First-principles data

## CdZnSnCaO4 (Pm)
DFT-HSE06 results
remark: doubtful: the cell and its end members may not have kept one structure
energy relative to the composition-weighted average of CaSnZn2O4 and CaSnCd2O4 in their Pmm2 forms: -35.81 meV/atom